First-principles data

[DFT-PBE] Pb5SSeTe3 (space group #107): harmonic average of the effective mass of holes over crystal directions = 0.160 mₑ
[rVV10] Mo4SSe4Te3 (space group #6): harmonic average of the effective mass of holes over crystal directions = 1.155 mₑ
[DFT-PBEsol] Bi2Sc2SeTe5, 2D sheet: harmonic average of the effective mass of holes over crystal directions = 0.265 mₑ
[DFT-PBEsol] gallium aluminum oxide GaAl3O6 (space group #146), under uniaxial strain of +2% in the [11-20] direction, other dimensions fixed (remark: doubtful): harmonic average of the effective mass of holes over crystal directions = 1.727 mₑ
[WC] Mg2CdZn3Se6 (space group P3m1), +1% biaxial strain in the (11-20) plane: harmonic average of the effective mass of holes over crystal directions = 0.396 mₑ, strain energy = 1.325 meV per atom, average in-plane stress (tensile positive) = 0.836 GPa
[DFT (LDA)] cubic ZrO2 (space group #225): harmonic average of the effective mass of holes over crystal directions = 0.699 mₑ
[DFT (LDA)] CaCdAsI (space group Pmm2), at 1 GPa (remark: doubtful): harmonic average of the effective mass of holes over crystal directions = 1.787 mₑ
[DFT-PBE] magnesium zinc oxide Mg6ZnO7 (space group #166), +2.4% (0001) biaxial strain, out-of-plane dimension fixed: harmonic average of the effective mass of holes over crystal directions = 3.645 mₑ, strain energy = 12.43 meV per atom, average in-plane stress (tensile positive) = 8.502 GPa
[DFT-r2SCAN] yttrium scandium indium nitride Y2ScIn3N6 (space group #5), +2.4% [001] uniaxial strain (remark: doubtful): harmonic average of the effective mass of holes over crystal directions = 0.826 mₑ
[DFT (LDA)] Zn3S2Se (space group #119), -1.5% equibiaxial strain in (001): harmonic average of the effective mass of holes over crystal directions = 0.296 mₑ, strain energy = 2.728 meV per atom, average in-plane stress (tensile positive) = -1.508 GPa
[DFT-PBEsol] SiZr2TiO8 (space group #82) (remark: doubtful): harmonic average of the effective mass of holes over crystal directions = 2.304 mₑ
[DFT-PBE] HgZn4Se4Te (space group #44), +2.4% (001) biaxial strain, out-of-plane dimension fixed (remark: doubtful: the gap is so narrow that the bands may be inverted): harmonic average of the effective mass of holes over crystal directions = 0.094 mₑ
[DFT-r2SCAN] zirconium hafnium oxide ZrHfO4 (space group #59) (remark: doubtful): harmonic average of the effective mass of holes over crystal directions = 1.569 mₑ
[DFT-PBEsol] Mg2ZnO3 (space group Immm), +4.5% biaxial strain in the (001) plane, other dimensions held (remark: doubtful): harmonic average of the effective mass of holes over crystal directions = 2.916 mₑ
[DFT-PBEsol] lanthanum gold copper selenide La2AuCuSe4 (space group #28): harmonic average of the effective mass of holes over crystal directions = 0.914 mₑ
[DFT (LDA)] tin platinum sulfide SnPtS4 (space group #10): harmonic average of the effective mass of holes over crystal directions = 0.465 mₑ
[PBE+D3(BJ)] In2SeS (space group #164): harmonic average of the effective mass of holes over crystal directions = 0.186 mₑ, G_Hill = 15.11 GPa, Hill Young's modulus EH = 38.52 GPa, elastic stiffness coefficient c11 = 67.65 GPa, elastic stiffness coefficient c12 = 22.26 GPa
[DFT-PBEsol] hafnium titanium oxide Hf3TiO8 (space group #121): harmonic average of the effective mass of holes over crystal directions = 1.537 mₑ
[DFT-r2SCAN] cubic LaAlO3 (space group #221), under +1.12% shear between [001] and [110]: harmonic average of the effective mass of holes over crystal directions = 0.916 mₑ
[DFT-PBE] alpha-Ge3N4 (remark: doubtful): harmonic average of the effective mass of holes over crystal directions = 1.404 mₑ
[DFT-PBEsol] Ti5Pt5Ge3Si2 (space group #160), -1.2% equibiaxial strain in (0001): harmonic average of the effective mass of holes over crystal directions = 0.700 mₑ, strain energy = 5.095 meV per atom, average in-plane stress (tensile positive) = -3.921 GPa
[DFT-PBEsol] calcium aluminum hafnium oxide CaAl2HfO6 (space group #123), using the SrAl2HfO6 cell parameters (remark: doubtful): harmonic average of the effective mass of holes over crystal directions = 0.807 mₑ
[DFT-PBEsol] BN (space group #194), +3.6% (0001) biaxial strain, out-of-plane dimension fixed (remark: doubtful): harmonic average of the effective mass of holes over crystal directions = 1.191 mₑ
[DFT-PBE] Al4PAs3 (space group #25) (remark: doubtful): harmonic average of the effective mass of holes over crystal directions = 0.268 mₑ
[GLLB-SC] CdS (space group P63mc), +1% biaxial strain in the (10-10) plane: harmonic average of the effective mass of holes over crystal directions = 0.410 mₑ [lab value: unstrained CdS (wurtzite, P63mc): hole mass = 0.8 m_e]
[DFT (LDA)] Na3OCl (space group Pm-3m), +2% biaxial strain in the (111) plane: harmonic average of the effective mass of holes over crystal directions = 1.577 mₑ, strain energy = 3.062 meV per atom, average in-plane stress (tensile positive) = 1.422 GPa
[DFT-PBEsol] InGaN2 (space group P-4m2), +1.5% uniaxial strain along [001] (remark: doubtful: the gap is so narrow that the bands may be inverted): harmonic average of the effective mass of holes over crystal directions = 0.092 mₑ
[DFT-PBEsol] AlBN2 (space group Cm), +3% uniaxial strain along [010] (remark: doubtful): harmonic average of the effective mass of holes over crystal directions = 1.256 mₑ
[mBJ] MgGeSi2O6 (space group #146): harmonic average of the effective mass of holes over crystal directions = 2.277 mₑ
[DFT-PBEsol] Li6CSe (space group #166): harmonic average of the effective mass of holes over crystal directions = 0.428 mₑ
[DFT-PBEsol] La2ScAlO6 (space group R-3), +0.8% biaxial strain in the (0001) plane: harmonic average of the effective mass of holes over crystal directions = 0.996 mₑ, strain energy = 1.606 meV per atom, average in-plane stress (tensile positive) = 2.960 GPa
[DFT-PBEsol] CsCNSe (space group #62) (remark: doubtful): harmonic average of the effective mass of holes over crystal directions = 2.381 mₑ